Calculated properties

Mn2Pt9Ta (P4/mmm)
functional: r²SCAN
volume per atom: 15.2 A^3/atom

Ag26F27Mg (Fm-3m)
functional: r²SCAN
volume per atom: 14.7 A^3/atom